Computed values

Compound; Space group; Case; Functional; Result
CaSrBa2S4; P2/m, #10; at a temperature of 600 K; r²SCAN+rVV10; "lattice contribution to the thermal conductivity parallel to a 2.2 W/m-K; lattice thermal conductivity along [010] 2.5 W/m-K; lattice thermal conductivity κl in the c direction 2.2 W/m-K"
Ta2Mn2O7; C2/m, #12; at a temperature of 300 K; r²SCAN+U; "lattice contribution to the thermal conductivity parallel to a 2.4 W/m-K; lattice thermal conductivity along [010] 1.8 W/m-K; lattice thermal conductivity κl in the c direction 1.9 W/m-K"
CrBeCsSe3; Cmcm, #63; at a temperature of 300 K; r²SCAN+rVV10; "lattice contribution to the thermal conductivity parallel to a 5.9 W/m-K; lattice thermal conductivity along [010] 1.1 W/m-K; lattice thermal conductivity κl in the c direction 2.9 W/m-K"
Ba2SeS; R-3m; at 300 K; r²SCAN+rVV10; "lattice contribution to the thermal conductivity parallel to a 5.2 W/m-K; lattice thermal conductivity along [010] 5.2 W/m-K; lattice thermal conductivity κl in the c direction 5.6 W/m-K"
CuInGeSe4; I-4; at 300 K; r²SCAN+rVV10; "phonon thermal conductivity (κph) 4.7 W/m-K; isotopically pure lattice thermal conductivity 4.8 W/m-K; phonon thermal conductivity κph in grains of size 100 nm 2.5 W/m-K; phononic thermal diffusivity 3.0 mm²/s; constant-volume heat capacity 1.57 MJ/(m³ K); heat-capacity-weighted anharmonic phonon linewidth as a percentage of frequency 1.4"
MgCaSrAs2; Cmc2_1, #36; at a temperature of 300 K; r²SCAN+rVV10; "phonon thermal conductivity (κph) 2.9 W/m-K; isotopically pure lattice thermal conductivity 2.9 W/m-K; phonon thermal conductivity κph in grains of size 100 nm 2.1 W/m-K; phononic thermal diffusivity 1.9 mm²/s; constant-volume heat capacity 1.49 MJ/(m³ K); heat-capacity-weighted anharmonic phonon linewidth as a percentage of frequency 1.4"
IrMnBaO6; P312, #149; at a temperature of 600 K; r²SCAN+U; "lattice contribution to the thermal conductivity parallel to a 3.1 W/m-K; lattice thermal conductivity along [010] 3.1 W/m-K; lattice thermal conductivity κl in the c direction 1.7 W/m-K"
Al2FeTi; F-43m, #216; at a temperature of 600 K; r²SCAN; "phonon thermal conductivity (κph) 6.6 W/m-K; isotopically pure lattice thermal conductivity 6.7 W/m-K; phonon thermal conductivity κph in grains of size 100 nm 5.7 W/m-K; phononic thermal diffusivity 2.3 mm²/s; constant-volume heat capacity 2.91 MJ/(m³ K); heat-capacity-weighted anharmonic phonon linewidth as a percentage of frequency 2.7"